Calculated properties

According to HSE06-D3(BJ)//r²SCAN+rVV10, the reaction OH* + aniline → NHPh* + H2O on OH-terminated amorphous SiO2 (4.1 OH nm⁻²) (1.45 nm² cell) (remark: r2SCAN+rVV10 missed its lab check on barriers; one patch of a glass that a learned potential made; the slab has a lower form) has an activation barrier (from the adsorbed state) of 1.90 eV and a transition-state energy (relative to the separated reactants) of 0.73 eV.

At the HSE06-D3(BJ)//r²SCAN+rVV10 with a CCSD(T) cluster correction level, the reaction O-H* + AlMe3 → O-AlMe2* + CH4 (first ligand exchange) on Si(100)-2×1 surface with one OH and one H per dimer and all OH groups aligned on one side of the row (1.18 nm² cell) (remark: r2SCAN+rVV10 missed its lab check on barriers) shows an activation barrier (from the adsorbed state) of 0.82 eV, a transition-state energy (relative to the separated reactants) of -0.50 eV and a reverse barrier (from the adsorbed products) of 2.17 eV.